Within r2SCAN+rVV10, the reaction Ta(NtBu)(NMe2)3 → Ta(NtBu)(NMe2)2* + NMe2* (Ta(NtBu)(NMe2)3 = (tert-butylimido)tris(dimethylamido)tantalum) on clean (110) surface of molybdenum (1.12 nm² cell) is found to have a Ta–N separation at the saddle point for the bond that breaks of 3.08 Å and a lower limit of the transition-state imaginary frequency of 40 cm⁻¹.
Within rev-vdW-DF2, IrCp(CO)2 adsorbed on Si-terminated IrSi(011) (axes b < a < c) (remark: this method missed its lab check on binding energies) is found to have a ΔG of adsorption at 200 °C and a pressure of 10 Pa, harmonic adsorbate model of -0.75 eV, a ΔG of adsorption at 300 °C and a pressure of 10 Pa, harmonic adsorbate model of -0.44 eV and a ΔG of adsorption at 400 °C and a pressure of 10 Pa, harmonic adsorbate model of -0.14 eV.
A Zn atom (bonded to 4 O; 3.39 Å from the defect) at an O vacancy (charge 0; the missing O was bonded to 2 Ga and 1 Zn; nearest metals Ga at 1.3 Å, Zn at 1.9 Å, Ga at 2.5 Å, Ga at 3.1 Å and Zn at 3.4 Å) in amorphous InGaZnO4 (a-InGaZnO4) was studied in r²SCAN (remark: not checked against measurements; a learned potential made the glass; with the core hole its sign may differ), where its initial-state Zn 1s core-level shift (CLS) from the mean Zn binding energy in the defect-free film equals 0.00 eV and its initial-state Zn 1s core-level shift (CLS) from the same atom's binding energy in the pristine structure equals 0.00 eV.
Within B2GP-PLYP-D3(BJ)//ωB97X-D3(BJ), the gas-phase dissociative electron attachment e⁻ + Mo(C2H4) → Mo⁻ + C2H4 (remark: not checked against measurements) is found to have a thermochemical reaction threshold ΔE(0 K) of 0.31 eV.
F3Ir in R-3c was studied in r2SCAN+rVV10//rev-vdW-DF2 (remark: not checked against measurements), where its Gibbs free energy of formation at 200 °C from solid Ir and F2 gas at 1 bar (harmonic approximation) equals -1.226 eV atom⁻¹, its Gibbs free energy of formation at 300 °C from solid Ir and F2 gas at 1 bar (harmonic approximation) equals -1.163 eV atom⁻¹ and its Gibbs free energy of formation at 400 °C from solid Ir and F2 gas at 1 bar (harmonic approximation) equals -1.100 eV atom⁻¹.
Cu in Fm-3m (r2SCAN structure) was studied in HSE06 + Boltzmann transport with a constant mean free path (remark: the same calculation in r2SCAN missed its lab check), where its initial slope dρ_H/dB of the ordinary Hall resistivity at 295 K (negative if electron-like) equals -0.375 ×10⁻¹⁰ m³/C.
Al(hfac)(CH3)2 adsorbed on Rh(111) (hfac: hexafluoroacetylacetonate) was studied in rev-vdW-DF2 (remark: a bond is so stretched that an adsorbate may be little more than its pieces; some starts fell apart, so it may be short-lived), where its zero-point energy change on adsorption (ΔZPE) equals -0.07 eV, its q_ads (Bader) equals -0.31 e, its work function shift on adsorption at 1 adsorbate per 1.57 nm² equals -0.08 eV and its highest harmonic wavenumber of the adsorbate equals 3059 cm⁻¹.
Within GGA-PBEsol, Hf0.5Zr0.5O2:Gd (12.5 cat%) in the monoclinic P21/c phase with compensating V_O on 3.12% of sites (clamped to the polar phase's (001) plane at +2% biaxial strain, in its own lowest orientation, one quasi-random Hf14Zr14Gd4O62 cell) (remark: not checked against measurements) is found to have a minimum pseudocubic lattice parameter of 5.174 Å, a length of the middle pseudocubic axis of 5.182 Å and a maximum pseudocubic lattice parameter of 5.362 Å.
Within scalar-relativistic Hartree-Fock, an isolated pair of neutral Co and Xe atoms (lowest electronic state found, head-on collision, by centre-of-mass energy) (remark: not checked against measurements) is found to have an apsis of the collision at 3 eV of 2.285 Å, an apsis of the collision at 10 eV of 1.781 Å, an apsis of the collision at 30 eV of 1.438 Å, an apsis of the collision at 100 eV of 1.120 Å, an apsis of the collision at 300 eV of 0.876 Å and an apsis of the collision at 1000 eV of 0.628 Å.
Within HSE06 on r2SCAN geometries, an O atom (neighbours Zn at 1.84 Å (which has 3 O), Zn at 1.92 Å (4 O), Zn at 2.01 Å (4 O), Zn at 2.12 Å (5 O); 2.83 Å from the defect) at an O vacancy (charge +2; the missing O was bonded to 2 In and 1 Zn; nearest metals In at 2.3 Å, Zn at 2.3 Å, In at 2.7 Å, Zn at 2.8 Å and Zn at 2.9 Å) in amorphous In-Zn-O with In:Zn = 1:3 (remark: such values missed their lab check; a learned potential made the glass) is found to have a C_Q(¹⁷O) of 2.88 MHz and a quadrupolar asymmetry parameter ηQ of 0.15.
Within B3LYP-D4/C-PCM, aqueous-phase GeF3-SiH3 (before any attack on the bond shown by the dash) is found to have a Ge–Si distance to the leaving group of 2.409 Å.
the transfer of CH3 from adsorbed Si(CH3)2(OC(CH3)(CHC(CH3)(O))) to the Co(0001) surface to leave adsorbed Si(CH3)(OC(CH3)(CHC(CH3)(O))) was studied in optB88-vdW//rev-vdW-DF2 (remark: not checked against measurements), where its reaction energy for separately adsorbed reactants and products equals -0.06 eV.
an additional O atom in a-W2C (in one cell, at the highest saddle of the easiest endless path, with nearby atoms W 1.91, W 1.93, W 1.96 Å away) was studied in r²SCAN (remark: a learned potential made the glass), where its imaginary vibrational frequency of O in the fixed host (lowest of three modes) equals 302 cm⁻¹, its rigid-host ν_vib(O) for the middle of the three modes equals 661 cm⁻¹ and its O vib. freq. (highest of 3, fixed host) equals 782 cm⁻¹.
a slab model of the orthorhombic Pca21 HfO2 (011) surface (free-standing, 8 cation layers) (polar axis c, with 1 × (O replaced by NH) on each face per 37 Å² cell) was studied in r2SCAN+rVV10 (remark: not checked against measurements; it may have no barrier to the lower form; only metastable), where its fraction of the bulk polar displacement present at the slab centre, along the bulk polar direction equals 50 %, its magnitude of the in-plane cation off-centering relative to the anions at the slab center equals 0.147 Å and its polar cation shift u⊥ w.r.t. anions (film center, toward the + face) equals 0.061 Å.
The reaction O-H* + MoCl5 → O-MoCl4* + HCl at a full inhibitor layer of iodoethane (bound by EtI + H* → C2H5* + HI; 4.5 per nm²) on amorphous Al2O3 with 7.2 OH/nm² (1.11 nm² cell) was studied in r2SCAN+rVV10 (remark: not checked against measurements; one patch of a glass that a learned potential made; the slab has a lower form), where its reaction energy between isolated reactants and isolated products equals -0.90 eV.
A Zn atom (bonded to 4 O at 1.92 to 2.10 Å) in non-crystalline In–Ga–Zn oxide with [In]:[Ga]:[Zn] = 3:1:1 (defect-free, quenched sample 1) was studied in LAK on r2SCAN geometries (remark: such values missed their lab check; a learned potential made the glass), where its C_Q(⁶⁷Zn) equals 29.6 MHz.
Within detailed balance with unit sticking on rev-vdW-DF2, Hdmap adsorbed on Ni(111) (Hdmap: 1-dimethylamino-2-propanol) (remark: this method missed its lab check on binding energies) is found to have a log10 of the desorption rate constant in s⁻¹ at 200 °C of 6.7, a log10 of the desorption rate constant in s⁻¹ at 300 °C of 8.6 and a log10 of the desorption rate constant in s⁻¹ at 400 °C of 9.9.
Within PW6B95-D3(BJ)//ωB97X-D3(BJ), the reactant complex of the gas-phase reaction Al(CH3CH(CH3)O)(CH3)2 + Si(NH2)4 → Al(NHSi(NH2)3)(CH3)2 + CH3CH(CH3)OH (singlet; second reactant: a molecular model of an amino group; surface modeled: silicon nitride) (remark: not checked against measurements) is found to have a 298 K enthalpy referenced to the isolated reactants of -115.1 kJ mol⁻¹.
An ordered alloy with silicon at a site fraction x = 1/8 on the gallium sublattice of AsGa in F-43m (neutral Ga7SiAs8 cell of symmetry F-43m, in tension along [111], other stresses relaxed) was studied in r²SCAN, where its volume change at 15% tensile strain equals 10.1 %, its volume change at 17.5% tensile strain equals 12.4 %, its volume change at 18.8% tensile strain equals 13.6 % and its volume change at 20% tensile strain equals 14.9 %.
Within RPBE on r2SCAN geometries, a substitutional Ru impurity at the Al site in Al2Cu in I4/mcm (rich limits set by the pure elements or spontaneous vacancies, ignoring other compounds) (remark: not checked against measurements) is found to have a heat of solution of bulk ruthenium at the Cu-rich limit of -0.02 eV and a heat of solution of bulk ruthenium at the Al-rich limit of 0.21 eV.
the gas-phase dissociative ionization e⁻ + Zr(OEt)2 → Zr(OEt)⁺ + OEt + 2 e⁻ was studied in r2SCAN-D4//ωB97X-D3(BJ) (remark: not checked against measurements; a ground state's spin is unsure; a structure keeps a stray imaginary mode), where its thermochemical reaction threshold ΔE(0 K) equals 10.52 eV.
Within r2SCAN+rVV10, a periodic anatase TiO2/HfO2 (001) heterostructure (2 and 2 cation planes in turn, stress-free, space group P21/m) (remark: not checked against measurements) is found to have a fraction of O character at the top of the valence band of 0.96, a normalized projection of the CBM onto Ti atoms of 0.92 and a normalized projection of the CBM onto O atoms of 0.08.
Within transition-state theory on rev-vdW-DF2//r2SCAN+rVV10, the reaction EtSH → C2H5S* + H* (by C-H scission; EtSH = ethanethiol) on bare Ru(0001) (1.01 nm² cell, gas at 10 Pa) (remark: this method missed its lab check on sticking probabilities; a lower path may exist; with estimated vibrations) is found to have a log10 of the first-order rate constant for reaction of the adsorbed species, in s⁻¹, at 250 °C of 7.7.
the gas-phase dissociative ionization e⁻ + Al(CH2SiMe3)Cl2 → AlCl2⁺ + CH2SiMe3 + 2 e⁻ was studied in B2GP-PLYP-D3(BJ)//ωB97X-D3(BJ) (remark: not checked against measurements), where its thermochemical reaction threshold ΔE(0 K) equals 11.43 eV.